Simulation summary

We ran DFT-PBEsol on Ru3AlTa in Cmcm, No. 63 and found that its min. optical phonon freq. at Γ (imag. as negative) is 76.65 cm^-1.
When NiCo2Ta in P4/mmm, No. 123 is calculated with DFT-PBEsol, the min. optical phonon freq. at Γ (imag. as negative) is 162.0 cm^-1.
We ran MACE-MPA-0 (machine-learned potential) on Rb2Ga2SiGe in P-6m2 and found that its min. optical phonon freq. at Γ (imag. as negative) is 46.59 cm^-1.
When Ag2CdVTe4 in I-42m (-1% uniaxial strain along [001]) is calculated with SevenNet-0 (machine-learned potential), the min. optical phonon freq. at Γ (imag. as negative) is 25.53 cm^-1.
We ran DFT-PBEsol on Ga3Al5N8 in P3m1 and found that its min. optical phonon freq. at Γ (imag. as negative) is 71.77 cm^-1, its orientation-averaged phonon thermal conductivity at room temperature is 131.4 W m⁻¹ K⁻¹, its κ_lat ⊥ c at room temperature is 164.8 W m⁻¹ K⁻¹, its c-axis κ_lat at room temperature is 64.64 W m⁻¹ K⁻¹ and its lattice thermal conductivity (κ_xx + κ_yy + κ_zz)/3 at room temperature with one isotope per element is 138.5 W m⁻¹ K⁻¹.
We ran PET-OMat-S+D3(BJ) (machine-learned potential) on GaTeCl in P21/m and found that its min. optical phonon freq. at Γ (imag. as negative) is 52.36 cm^-1.
When WC-type niobium mononitride (uniaxially strained by -3% along [11-20], zero transverse strain) is calculated with DFT-r2SCAN, the min. optical phonon freq. at Γ (imag. as negative) is 540.9 cm^-1.
We ran HSE06+D3(BJ) on Sn2ZrSe6 in R-3, No. 148 and found that its min. optical phonon freq. at Γ (imag. as negative) is 14.62 cm^-1.
When FeCrV4 in P4/mmm, No. 123 is calculated with DFT-PBEsol, the min. optical phonon freq. at Γ (imag. as negative) is 117.4 cm^-1.
We ran MACE-MPA-0 (machine-learned potential) on Al3NiIr2Ti3 in P-62m, No. 189 (+4.5% biaxial strain parallel to (0001)) and found that its min. optical phonon freq. at Γ (imag. as negative) is 58.42 cm^-1.
We ran PET-OMAD-S (machine-learned potential) on RhHfLiSi in F-43m, No. 216 and found that its min. optical phonon freq. at Γ (imag. as negative) is 179.8 cm^-1, its orientation-averaged phonon thermal conductivity at room temperature is 12.10 W m⁻¹ K⁻¹ and its lattice thermal conductivity (κ_xx + κ_yy + κ_zz)/3 at room temperature with one isotope per element is 12.20 W m⁻¹ K⁻¹.
When CuAuK2Te2 in C2/m, No. 12 is calculated with PET-OMat-S+D3(BJ) (machine-learned potential), the min. optical phonon freq. at Γ (imag. as negative) is 17.52 cm^-1.